1. bare Pt(111) surface, Mo atom (in Cl3MoO; bonded to O and 3 Cl, and to Pt of the surface) of the adsorbed product of the step MoOCl4 → MoOCl3* + Cl*, θ = 0.94 nm⁻²: r2SCAN+rVV10 (remark: the program warned about the relaxation's electronic state; the product may have lower forms) interatomic distance between bonded Mo and O atoms 1.66 angstrom, smallest bond length d(Mo–Cl) 2.29 angstrom, maximum Mo–Cl bond length 2.45 angstrom, adsorbate–surface Mo–Pt bond length 2.51 angstrom, perpendicular height above the outermost heavy atom of the adsorbate-free substrate 2.6 angstrom
2. an extra Rh atom in amorphous GeS2, mean over cells' lowest sites: HSE06 on r2SCAN geometries (remark: not checked against measurements; a learned potential made the glass; the guest binds to a flaw of the glass in some cells) charge-state transition level (+/0) referenced to the VBM 0.89 eV, charge-state transition level (0/−) referenced to the VBM 1.13 eV